Simulation summary

[binary-encounter-Bethe (BEB) theory on Hartree-Fock orbitals with an ωB97M-V threshold] gaseous Sb(OH)3, name: trihydroxoantimony (remark: not checked against measurements): 12 eV total electron ionisation (EI) cross-section = 0.188 Å², 15 eV total electron ionisation (EI) cross-section = 0.752 Å², 20 eV total electron ionisation (EI) cross-section = 2.44 Å², 30 eV total electron ionisation (EI) cross-section = 5.24 Å², 50 eV total electron ionisation (EI) cross-section = 7.80 Å², 70 eV total electron ionisation (EI) cross-section = 8.61 Å²
[binary-encounter-Bethe (BEB) theory on Hartree-Fock orbitals with an ωB97M-V threshold] gaseous HfCl3Br, name: bromotrichlorohafnium (remark: not checked against measurements; Hartree-Fock's electronic state may differ from DFT's): 12 eV total electron ionisation (EI) cross-section = 0.185 Å², 15 eV total electron ionisation (EI) cross-section = 1.73 Å², 20 eV total electron ionisation (EI) cross-section = 6.04 Å², 30 eV total electron ionisation (EI) cross-section = 11.3 Å², 50 eV total electron ionisation (EI) cross-section = 15.3 Å², 70 eV total electron ionisation (EI) cross-section = 16.0 Å²
[binary-encounter-Bethe (BEB) theory on Hartree-Fock orbitals with an ωB97M-V threshold] gaseous ZrF4(C2H4), name: (ethylene)tetrafluorozirconium (remark: not checked against measurements; Hartree-Fock's electronic state may differ from DFT's): 12 eV total electron ionisation (EI) cross-section = 0.0351 Å², 15 eV total electron ionisation (EI) cross-section = 0.333 Å², 20 eV total electron ionisation (EI) cross-section = 1.67 Å², 30 eV total electron ionisation (EI) cross-section = 5.27 Å², 50 eV total electron ionisation (EI) cross-section = 9.07 Å², 70 eV total electron ionisation (EI) cross-section = 10.6 Å²
[binary-encounter-Bethe (BEB) theory on Hartree-Fock orbitals with an ωB97M-V threshold] gaseous YCl3(NHMe2), name: trichloro(dimethylamine)yttrium (remark: not checked against measurements; Hartree-Fock's electronic state may differ from DFT's): 12 eV total electron ionisation (EI) cross-section = 0.143 Å², 15 eV total electron ionisation (EI) cross-section = 2.67 Å², 20 eV total electron ionisation (EI) cross-section = 7.39 Å², 30 eV total electron ionisation (EI) cross-section = 13.9 Å², 50 eV total electron ionisation (EI) cross-section = 19.3 Å², 70 eV total electron ionisation (EI) cross-section = 20.4 Å²
[binary-encounter-Bethe (BEB) theory on Hartree-Fock orbitals with an ωB97M-V threshold] gaseous SiH2(OEt)2, name: diethoxysilane (remark: not checked against measurements): 12 eV total electron ionisation (EI) cross-section = 0.152 Å², 15 eV total electron ionisation (EI) cross-section = 1.17 Å², 20 eV total electron ionisation (EI) cross-section = 4.49 Å², 30 eV total electron ionisation (EI) cross-section = 10.1 Å², 50 eV total electron ionisation (EI) cross-section = 15.1 Å², 70 eV total electron ionisation (EI) cross-section = 16.4 Å²
[binary-encounter-Bethe (BEB) theory on Hartree-Fock orbitals with an ωB97M-V threshold] gaseous MeOH, name: methanol (remark: not checked against measurements): 12 eV total electron ionisation (EI) cross-section = 0.0817 Å², 15 eV total electron ionisation (EI) cross-section = 0.385 Å², 20 eV total electron ionisation (EI) cross-section = 1.23 Å², 30 eV total electron ionisation (EI) cross-section = 2.79 Å², 50 eV total electron ionisation (EI) cross-section = 4.28 Å², 70 eV total electron ionisation (EI) cross-section = 4.73 Å²
[binary-encounter-Bethe (BEB) theory on Hartree-Fock orbitals with an ωB97M-V threshold] gaseous InCl3(NHMe2), name: trichloro(dimethylamine)indium (remark: not checked against measurements): 12 eV total electron ionisation (EI) cross-section = 0.357 Å², 15 eV total electron ionisation (EI) cross-section = 2.63 Å², 20 eV total electron ionisation (EI) cross-section = 7.14 Å², 30 eV total electron ionisation (EI) cross-section = 13.5 Å², 50 eV total electron ionisation (EI) cross-section = 19.0 Å², 70 eV total electron ionisation (EI) cross-section = 20.3 Å²
[binary-encounter-Bethe (BEB) theory on Hartree-Fock orbitals with an ωB97M-V threshold] gaseous AlH2(OH), name: dihydrido(hydroxo)aluminium (remark: not checked against measurements): 12 eV total electron ionisation (EI) cross-section = 0.126 Å², 15 eV total electron ionisation (EI) cross-section = 0.713 Å², 20 eV total electron ionisation (EI) cross-section = 2.04 Å², 30 eV total electron ionisation (EI) cross-section = 3.82 Å², 50 eV total electron ionisation (EI) cross-section = 5.13 Å², 70 eV total electron ionisation (EI) cross-section = 5.38 Å²